Compound & Space group & System & Method & ΔHf [eV atom⁻¹] \\
\hline
Sc2SSe2 & C2/m & - & DFT (r2SCAN) & -2.05 \\
Er-Lu-Ni-Ga compound ErLuNi2Ga4 & Amm2, No. 38 & - & DFT (PBEsol) & -0.67 \\
Pt-Au-Pb compound PtAuPb2 & P-3m1, No. 164 & - & DFT (r2SCAN) & -0.20 \\
Pb5Sn2Se7 & Immm & Immm order with 29% unlike pairs & PET-OMAD-S (machine-learned potential) & -0.50 \\
barium strontium scandium oxide (BaSrSc4O8) & F-43m, No. 216 & - & RPA@r²SCAN & -3.55 \\
La-Au-Sn compound La3Au2Sn4 & C2/m, No. 12 & - & optB88-vdW & -0.72 \\
Ba-Pt-Zn compound BaPtZn3 & Pm-3m, No. 221 & - & SG4 & -0.35 \\
AgTi7 & Fm-3m & - & N12 & 0.11 \\